DFT results

formula, case, theory, remark, result
amorphous oxide with a metal composition of In:Ga:Zn = 2:1:2, "O atom (neighbours Ga at 1.84 Å (which has 3 O), In at 2.17 Å (6 O), Zn at 2.19 Å (5 O), In at 2.34 Å (6 O); 3.02 Å from the defect) at an O vacancy (charge +1; the missing O was bonded to 2 Ga and 1 Zn; nearest metals Ga at 1.7 Å, Zn at 2.0 Å, Ga at 2.3 Å, Zn at 3.0 Å and In at 3.1 Å)", LAK on r²SCAN geometries, a learned potential made the glass; it may ionize in a larger cell; this form is never the stable one in HSE06, net s spin on the atom (in its PAW sphere) 0.006 electrons; net p spin on the atom (in its PAW sphere) 0.056 electrons
low-density amorphous structure of InGaZnO4 at 4.75 grams per cubic centimetre, "O atom (of a hydroxyl; neighbours Ga at 1.98 Å (which has 4 O), In at 2.32 Å (5 O); H at 0.962 Å; 0.96 Å from the defect) at interstitial H (charge -1; as a hydroxyl; nearest metals Ga at 2.6 Å, In at 2.9 Å, In at 3.0 Å, Ga at 3.8 Å and Zn at 3.8 Å)", LAK on r²SCAN geometries, "such values missed their lab check; a learned potential made the glass; metals trap two of the electrons, and in HSE06 such forms are almost never as stable as charge +1", quadrupole coupling C_Q of ¹⁷O -7.91 MHz; field-gradient asymmetry η 0.46